Calculated properties

Q: What does HSE06 hybrid DFT give for a substitutional germanium impurity at the silicon site neighboring a substitutional carbon impurity at the nitrogen site in β-silicon nitride (space group P63/m) (charge 0, spin 1/2, on the N site with 3 Si at a mean 1.73 Å, about Cs symmetry, nucleus: N with 2 Si at 1.72 Å and 1 Ge at 1.82 Å, 3.02 Å from the atom with the most spin, mean of 2 alike)?
A: The principal ¹⁴N hyperfine value (smallest in size) is 0.73 MHz, the principal ¹⁴N hyperfine value (middle in size) is 0.79 MHz, the principal ¹⁴N hyperfine value (largest in size) is 2.83 MHz and the core-polarization part of the isotropic ¹⁴N hyperfine coupling is -0.53 MHz.